Compound & System & Theory & Remark & Result \\
\hline
CH3C(O)CCHC(CCH)CH(C)CH2 adsorbed on Ru(10-15) & - & optB88-vdW//rev-vdW-DF2 & the same calculation in rev-vdW-DF2 missed its lab check & ΔE_f (vs. CH4(g), H2O(g), H2(g)) 8.98 eV \\
CH3C(CH)CH on Al/Rh-terminated RhAl(110) & - & r²SCAN+rVV10//rev-vdW-DF2 & the same calculation in rev-vdW-DF2 missed its lab check & E_f (vs. CH4(g), H2(g)) 4.52 eV \\
flake-C13 adsorbed on Rh(111) & flake-C13: three fused rings of six bare carbon atoms, around one that they share & rev-vdW-DF2 & this method missed its lab check & E_f (vs. CH4(g), H2(g)) 20.65 eV \\
V_O defect in the interface region of a-SiO2 on a-InGaZnO4, interface model 2 & 4.4 Å into the amorphous InGaZnO4 from interface 2, at a site bonded to 1 Ga + 1 In + 1 Zn, Fermi level at the VBM of amorphous InGaZnO4, against O2 molecules & r²SCAN & one site in one model; the defect moves or rebonds away from this site; not converged with the cell's size; a lower structure may be missing; not checked against measurements & E_f (q = +2) -0.79 eV \\